Calculated properties

amorphous indium-zinc oxide (1:5 In:Zn), Zn atom (bonded to 4 O; 2.37 Å from the defect) at interstitial H (charge -1; as a hydroxyl; nearest metals Zn at 2.4 Å, Zn at 2.4 Å, Zn at 2.7 Å, Zn at 2.7 Å and Zn at 3.0 Å) / HSE06 on r2SCAN geometries (remark: such values missed their lab check; a learned potential made the glass; it may ionize in a larger cell; metals trap two of the electrons, and in HSE06 such forms are almost never as stable as charge +1; includes a lasting rearrangement of the glass) / ⁶⁷Zn quadrupolar coupling constant C_Q -12.3 MHz
amorphous oxide with a metal composition of In:Ga:Zn = 1:3:6, Zn atom (bonded to 4 O; 3.78 Å from the defect) at an O vacancy holding one H (charge -1; as H on metal; the missing O was bonded to 1 In, 1 Ga and 2 Zn; nearest metals Zn at 1.9 Å, Zn at 2.0 Å, Ga at 2.0 Å, In at 2.2 Å and Zn at 2.8 Å) / HSE06 on r2SCAN geometries (remark: such values missed their lab check; a learned potential made the glass; it may ionize in a larger cell; metals trap two of the electrons, and in HSE06 such forms are almost never as stable as charge +1) / ⁶⁷Zn quadrupolar coupling constant C_Q 22.5 MHz
amorphous Ga-Zn oxide (Ga:Zn = 1:1), Zn atom (bonded to 4 O; 3.58 Å from the defect) at an O vacancy holding two H (charge 0; as two H on metals; the missing O was bonded to 2 Ga and 1 Zn; nearest metals Ga at 1.7 Å, Ga at 2.9 Å, Ga at 3.1 Å, Zn at 3.6 Å and Ga at 3.7 Å) / r²SCAN (remark: such values missed their lab check; a learned potential made the glass; includes a lasting rearrangement of the glass) / ⁶⁷Zn quadrupolar coupling constant C_Q 11.0 MHz / electric field gradient asymmetry parameter 0.34